First-principles data

According to r²SCAN+rVV10, a polar o-phase (Pca21) ZrO2 (100) film with 6 layers of metal ions and vacuum on both sides (P ∥ c, bare 1×2 slab cell, 1 Nb-for-Zr and 1 N-for-O substitutions per 51 Å², dopants in the top cation layer) (remark: not checked against measurements) has a shortest Nb–N distance of 1.90 Å and an avg. bond-vector change (far from dopants) of 0.01 Å.